Calculated properties

We ran r2SCAN on Ti4AuIn3 [P4/mmm] and found that its electronic density of states N(E_F) with SO coupling is 0.57 per eV per atom.

When NaCeAuSe3 [P21/m] is calculated with r2SCAN+rVV10, the electronic density of states N(E_F) with SO coupling is 0.61 per eV per atom.

When T2 phase W5SiB2 is calculated with r2SCAN, the electronic density of states N(E_F) with SO coupling is 0.48 per eV per atom and the atomization energy per atom with SOC is 7.13 eV per atom.

When Pt6SnTe2 [I4mm] is calculated with r2SCAN, the electronic density of states N(E_F) with SO coupling is 0.36 per eV per atom.

When Ti5Ga2Sb2 [Cmce] is calculated with r2SCAN, the electronic density of states N(E_F) with SO coupling is 0.68 per eV per atom.

We ran r2SCAN on MnAuZn3 [Cmcm] and found that its electronic density of states N(E_F) with SO coupling is 0.34 per eV per atom.

When VW5Mo2 [I4/mmm] is calculated with r2SCAN, the electronic density of states N(E_F) with SO coupling is 0.41 per eV per atom.

We ran r2SCAN on HfFe6Ge4Si2 [P6/mmm] and found that its electronic density of states N(E_F) with SO coupling is 0.30 per eV per atom.